DFT results

According to DFT-r2SCAN, SrAu4In4 (P42/nmc) has an electric field gradient V_zz at Sr of -3.83 ×10²¹ V/m², a η_Q(Sr) of 0.00, an unsigned quadrupole coupling constant (QCC) of Sr of 28.2 MHz, a maximum strontium nuclear quadrupole resonance (NQR) frequency of 4.70 MHz, an electric field gradient V_zz at In of 4.25 ×10²¹ V/m² and a η_Q(In) of 0.39. According to r²SCAN+rVV10, CsUTaS6 (P312) has an electric field gradient V_zz at Cs of -6.88 ×10²¹ V/m², a η_Q(Cs) of 0.00, an unsigned quadrupole coupling constant (QCC) of Cs of 0.571 MHz, a maximum cesium nuclear quadrupole resonance (NQR) frequency of 0.122 MHz, an electric field gradient V_zz at U of -3.36 ×10²¹ V/m² and a η_Q(U) of 0.00. According to DFT-r2SCAN, SrIrZn3 (C2/m) has an electric field gradient V_zz at Sr of -5.74 ×10²¹ V/m², a η_Q(Sr) of 0.34, an unsigned quadrupole coupling constant (QCC) of Sr of 42.4 MHz and a maximum strontium nuclear quadrupole resonance (NQR) frequency of 6.99 MHz. At the r²SCAN+U level, Tl2SrMnF6 (Pmmn) shows an electric field gradient V_zz at Mn of -1.10 ×10²¹ V/m², a η_Q(Mn) of 0.34, an unsigned quadrupole coupling constant (QCC) of Mn of 8.80 MHz and a maximum manganese nuclear quadrupole resonance (NQR) frequency of 2.58 MHz. At the DFT-r2SCAN level, Mg3Ag3Ga2 (P-62m) shows an electric field gradient V_zz at Mg of 0.68 ×10²¹ V/m², a η_Q(Mg) of 0.16, an unsigned quadrupole coupling constant (QCC) of Mg of 3.28 MHz, a maximum magnesium nuclear quadrupole resonance (NQR) frequency of 0.978 MHz, an electric field gradient V_zz at Ag of 8.88 ×10²¹ V/m² and a η_Q(Ag) of 0.14. According to DFT-r2SCAN, Ca3Zn4Si4 (Immm) has an electric field gradient V_zz at Zn of -2.47 ×10²¹ V/m², a η_Q(Zn) of 0.89, an unsigned quadrupole coupling constant (QCC) of Zn of 7.29 MHz and a maximum zinc nuclear quadrupole resonance (NQR) frequency of 1.96 MHz. According to DFT-r2SCAN, Ba2CdAl7 (P-4m2) has an electric field gradient V_zz at Ba of 2.99 ×10²¹ V/m², a η_Q(Ba) of 0.54, an unsigned quadrupole coupling constant (QCC) of Ba of 17.1 MHz, a maximum barium nuclear quadrupole resonance (NQR) frequency of 8.94 MHz, an electric field gradient V_zz at Cd of -7.49 ×10²¹ V/m² and a η_Q(Cd) of 0.00. According to DFT-r2SCAN, FeCuSb6 (C2/m) has an electric field gradient V_zz at Fe of -1.88 ×10²¹ V/m², a η_Q(Fe) of 0.64, an electric field gradient V_zz at Cu of -0.73 ×10²¹ V/m², a η_Q(Cu) of 0.66, an unsigned quadrupole coupling constant (QCC) of Cu of 3.89 MHz and a maximum copper nuclear quadrupole resonance (NQR) frequency of 2.08 MHz. According to DFT-r2SCAN, CoNiRh (P21/m) has an electric field gradient V_zz at Co of 1.38 ×10²¹ V/m², a η_Q(Co) of 0.36, an unsigned quadrupole coupling constant (QCC) of Co of 14.1 MHz, a maximum cobalt nuclear quadrupole resonance (NQR) frequency of 2.97 MHz, an electric field gradient V_zz at Ni of 1.20 ×10²¹ V/m² and a η_Q(Ni) of 0.68. At the DFT-r2SCAN level, BaMg2IrGe (P4/mmm) shows an electric field gradient V_zz at Ba of -2.66 ×10²¹ V/m², a η_Q(Ba) of 0.00, an unsigned quadrupole coupling constant (QCC) of Ba of 15.2 MHz, a maximum barium nuclear quadrupole resonance (NQR) frequency of 7.58 MHz, an electric field gradient V_zz at Mg of -4.90 ×10²¹ V/m² and a η_Q(Mg) of 0.42. At the r²SCAN+U level, Cu3MgCo4O12 (Im-3) shows an electric field gradient V_zz at O of -12.0 ×10²¹ V/m², a η_Q(O) of 0.09, an unsigned quadrupole coupling constant (QCC) of O of 7.42 MHz and a maximum oxygen nuclear quadrupole resonance (NQR) frequency of 2.22 MHz. According to r²SCAN+rVV10, La2GaSe (Cmcm) has an electric field gradient V_zz at Ga of -5.00 ×10²¹ V/m², a η_Q(Ga) of 0.52, an unsigned quadrupole coupling constant (QCC) of Ga of 20.7 MHz, a maximum gallium nuclear quadrupole resonance (NQR) frequency of 10.8 MHz, an electric field gradient V_zz at Se of -3.18 ×10²¹ V/m² and a η_Q(Se) of 0.31. At the DFT-r2SCAN level, Sc4NiRh2Zn (R-3m) shows an electric field gradient V_zz at Ni of 0.60 ×10²¹ V/m², a η_Q(Ni) of 0.00, an unsigned quadrupole coupling constant (QCC) of Ni of 2.35 MHz, a maximum nickel nuclear quadrupole resonance (NQR) frequency of 1.18 MHz, an electric field gradient V_zz at Rh of -0.64 ×10²¹ V/m² and a η_Q(Rh) of 0.00. According to DFT-r2SCAN, Li3TaO4 (C2/m) has an electric field gradient V_zz at Ta of -42.7 ×10²¹ V/m², a η_Q(Ta) of 0.52, an unsigned quadrupole coupling constant (QCC) of Ta of 3273 MHz and a maximum tantalum nuclear quadrupole resonance (NQR) frequency of 682 MHz. At the DFT-r2SCAN level, Y2MgRu5Si2 (P4/mbm) shows an electric field gradient V_zz at Si of 1.00 ×10²¹ V/m² and a η_Q(Si) of 0.46. According to DFT-r2SCAN, ScMnFeC2 (I-4m2) has an electric field gradient V_zz at Sc of -2.34 ×10²¹ V/m², a η_Q(Sc) of 0.00, an unsigned quadrupole coupling constant (QCC) of Sc of 12.4 MHz, a maximum scandium nuclear quadrupole resonance (NQR) frequency of 2.66 MHz, an electric field gradient V_zz at Mn of 2.57 ×10²¹ V/m² and a η_Q(Mn) of 0.00.